Simulation summary

Formula; Space group; Case; Functional; Result
SrPO3F; P21/c; S substituting for F, 1 in 4; r²SCANh; "theoretical widest DOS gap near the Fermi level EF 4.334 eV; theoretical ε(lowest unoccupied) − ε(highest occupied) 1.995 eV; total spin magnetic moment of the cell 1 μB; maximum spin magnetic moment on a single atom 0.511 μB"
HfTaN; P4/nmm, #129; -; r²SCAN+SOC; N(E) within ~0.4 eV of EF 0.427 states/eV per atom